{"compound": "the reaction AlH3(N(CH3)3)* → AlH2(N(CH3)3)* + H* on Ir(111) precovered with 1.9 hfac per nm²", "system": "1.61 nm² cell, hfac: hexafluoroacetylacetonate", "method": "harmonic transition-state theory on optB88-vdW//rev-vdW-DF2", "remark": "the same calculation in rev-vdW-DF2 missed its lab check on clean surfaces' barriers; may be too fast, as any rise to the separated fragments isn't counted", "log10 of the reaction probability per collision from the gas (300 °C, if the layer doesn't block it)": 0.0}
{"compound": "Mo(acac)3* ⟶ Mo(CH₃C(O)CC(CH₃)O)(acac)2* + H* over Mo(110) at a precoverage of 11.4 Si nm⁻²", "system": "1.75 nm² cell, acac: acetylacetonate", "method": "harmonic transition-state theory on RPBE//rev-vdW-DF2", "remark": "may be too fast, as any rise to the separated fragments isn't counted", "log10 of the reaction probability per collision from the gas (300 °C)": -23.1}
{"compound": "the reaction Rh(EtCp)(chd)* → Rh(chd)* + (EtCp)* on Rh(111) precovered with 10.2 H per nm²", "system": "1.57 nm² cell, chd: 1,3-cyclohexadiene", "method": "harmonic transition-state theory on RPBE//rev-vdW-DF2", "remark": "any barrier to entering the layer is left out; DFT didn't follow the whole path; the saddle is mainly another motion than the bond's breaking; may be too fast, as any rise to the separated fragments isn't counted", "log10 of the reaction probability per collision from the gas (300 °C, if the layer doesn't block it)": -19.8}
{"compound": "reaction Cu(P(CH3)3)(acac)* → Cu(P(CH3)3)* + acac* on Al-terminated θ-CuAl2(001) precovered with 5.5 CH3 per nm²", "system": "1.83 nm² cell, acac: acetylacetonate", "method": "harmonic transition-state theory on RPBE//rev-vdW-DF2", "remark": "the surface itself rearranges; the layer rearranges into a higher form than its reference, and a lower one may exist; only an estimate, as no saddle converged; may be too fast, as any rise to the separated fragments isn't counted", "log10 of the reaction probability per collision from the gas (300 °C, if the layer doesn't block it)": -13.8}